crystal; symmetry; theory; real permittivity ε′ at 633 nm; dielectric loss factor ε″ at 633 nm wavelength
vanadium manganese iron germanide VMnFeGe; F-43m; r²SCAN; 33; 63